Calculated properties

crystal, theory, remark, 0 K thermochemical threshold energy [eV]
gas-phase dissociative ionization e⁻ + RhCp(CO)(SMe2) → RhCp(CO) + Me2S⁺ + 2 e⁻, r2SCAN-D4//ωB97X-D3(BJ), not checked against measurements; a ground state's spin is unsure, 10.29